DFT results

DFT-r2SCAN predicts that Pd6AgAu (C2/m) has a magnetic moment of 0.2 μB/atom. DFT-r2SCAN predicts that Ce2US6 (Immm) has a magnetic moment of 0.0 μB/atom.